DFT results

| formula | space group | case | theory | remark | result |
|---|---|---|---|---|---|
| Hf<sub>4</sub>CN<sub>2</sub> | P1, No. 1 | ordered P1 structure with 75% unlike-atom pairs | optB88-vdW | doubtful: it includes the strain energy of another functional's geometry | energy per atom referenced to the C2/m atomic arrangement -19.79 meV per atom |
| C6H4S4 | P-1 | at 1 GPa | r²SCAN+D3(BJ) | - | theoretical energy band gap 1.71 eV |
| Ta<sub>2</sub>Mn<sub>3</sub>Al | P4/mmm, No. 123 | - | optB86b-vdW | - | total magnetic moment per atom 0.27 Bohr magnetons per atom |
| ordered ScTa<sub>0.5</sub>Nb<sub>0.5</sub>O<sub>4</sub> | Pnc2, No. 30 | P = 8 GPa | DFT (r2SCAN) | doubtful | m<sub>h</sub>* (harmonic average over directions) 0.922 m_0 |
| Ba<sub>5</sub>Mg | C2/m, No. 12 | - | DFT (PBEsol) | - | volume per atom 51.5 A^3/atom |
| B1 indium mononitride | - | under biaxial strain of -2.4% in the (001) plane | DFT (r2SCAN) | - | lowest Γ-point phonon frequency excluding acoustic modes (imaginary reported as negative) 172.1 cm-1 |
| Pt3Ni2Al | Cmmm | - | DFT (r2SCAN) | doubtful: the result may have an error that comes from the set-up or the analysis; without LO-TO splitting | highest optical phonon frequency at Γ 333 cm-1 |
| Ti3CrSe8 | P-3m1 | - | rev-vdW-DF2 | - | DOS within ~0.4 eV of E<sub>F</sub> 0.383 states/eV per atom; spin polarisation of the electronic states near the Fermi level 34.93 %; maximum spin magnetic moment on a single atom 2.499 μ_B |